formula, symmetry, case, method, remark, result
MoRe2Si, Fm-3m, -, GGA-PBEsol, -, shear modulus 77 GPa; E 213 GPa
InIrO₅Ti, P3m1, -, r²SCAN+U, the magnetic order is undecided, net spin moment 0.04 Bohr magnetons per atom
Fe₂HRh₂, Cmce, -, r²SCAN, -, formation energy -0.09 eV/atom
BBeMn₆Nb₆PSi₃, P3, "double counting: fixed, bands: pbesol, kelvin: 600", "PBEsol+DMFT at 600 K with a fixed double counting, paramagnetic", -, "DMFT bandgap Eg in the PM phase 0.0 eV; m*/m_band (DMFT) 2.18; γ per formula unit (DMFT) 65.4 mJ/(mol K²); largest long-time local moment (z component, paramagnetic DMFT) 1.10 μ_B; maximum instantaneous local moment along a single axis (DMFT) 2.32 μ_B"
CuN₃Zr₂, Pnma, -, r²SCAN, -, net spin moment 0.00 Bohr magnetons per atom
InSb₂Sc, C222₁, -, r²SCAN+rVV10, -, density 6.66 g/cm^3; decomposition energy ΔEd (compound minus competing phases) 181 meV/atom; E_coh 3.60 eV/atom; N(EF) 0.30 per eV per atom
BiNa₁₁O₁₆Sn₄, P2, -, DD-r²SCANH with spin-orbit coupling, -, difference between the lowest direct and fundamental band gaps (E_dir − Eg) in DD-r2SCANH 0.11 eV
F₄Mo, I4/m, -, r²SCAN+U+rVV10, -, bulk modulus K 44 GPa
Ru₂SiSr, Pnma, -, r²SCAN, -, density 7.16 g/cm^3; decomposition energy ΔEd (compound minus competing phases) 450 meV/atom; E_coh 4.80 eV/atom; N(EF) 0.55 per eV per atom
Na₂NbTe₅Ti₂, Pmm2, -, r²SCAN, -, formation energy -0.84 eV/atom
Au₃P₂Y, P3̄m1, -, r²SCAN+rVV10, -, formation energy -0.47 eV/atom
MoV, Pm3̄m, -, r²SCAN, -, shear modulus 66 GPa; E 180 GPa
Hf₃Mg₄N₈V, R3̄m, "double counting: fixed, bands: r2scan, kelvin: 600", r²SCAN+DMFT at 600 K with a fixed double counting, -, "percentage of magnetic-ion-derived states at the poorer edge of the DMFT gap Eg, reported as 0 if Eg is zero or set by a wide band 0.00 %"
LiO₆OsSr₃, C2/c, -, r²SCAN, -, highest magnetic moment on any atom 1.41 μ_B; saturation magnetic polarisation Js 0.00 T; min(E_non-FM) − EFM -12 meV per magnetic atom
BaCo2SnN2, P1, -, r²SCAN, -, formation energy -0.16 eV/atom
BrCl₂Fe (100), C2/c, -, r²SCAN+U+rVV10, -, surface energy 0.11 J m-2